First-principles data

compound & case & theory & remark & result \\
\hline
short-circuited Ru(0001)/Pca2_1-Hf$_{0.5}$Zr$_{0.5}$O$_2$(111)/Ru(0001) heterostructure & 6 cation planes thick, ordered alloy, hcp Ru strained to fit the film, abrupt single-domain model, polarization counted from cubic fluorite, polarized from bottom to top, with one added H atom just under cation plane 2 from the bottom (by its place in the cubic fluorite), one per 45 Å², neutral cell & r2SCAN+rVV10 & not checked against measurements & distance from the added H to the nearest Zr (after relaxation) 2.29 Å; distance from the added H to the nearest O (after relaxation) 1.02 Å; distance from the added H to the nearest Hf (after relaxation) 2.47 Å \\
gas-phase dissociation Ru(dmbd)(CO) → Ru(dmbd) + CO & dmbd: 2,3-dimethylbutadiene & PBE0-D3(BJ)//ωB97X-D3(BJ) & not checked against measurements & bond dissociation energy at 0 K 2.43 eV \\
reaction 5 MoF6(g) + 13 SiH3CH3(g) → Mo5Si3(s) + 10 SiF3CH3(g) + 39/2 H2(g) + 3 CH3(g) & - & CCSD(T) with measured sublimation enthalpies and rev-vdW-DF2's formation energy of the solid & - & reaction enthalpy at 298 K -46.27 eV \\
a free-standing (01-12) film of 7 cation layers cut from α (corundum, R-3c) Ga2O3 & indexed on a 5.0 × 5.0 × 13.4 Å cell, bare & r2SCAN+rVV10 & not checked against measurements & mean bond length in cation layer 1 (counted from the face with the higher vacuum level) 1.877 Å; mean bond length in cation layer 2 (counted from the face with the higher vacuum level) 1.980 Å; mean bond length in cation layer 3 (counted from the face with the higher vacuum level) 1.982 Å; mean bond length in cation layer 4 (counted from the face with the higher vacuum level) 1.984 Å; mean bond length in cation layer 5 (counted from the face with the higher vacuum level) 1.976 Å; mean bond length in cation layer 6 (counted from the face with the higher vacuum level) 1.994 Å \\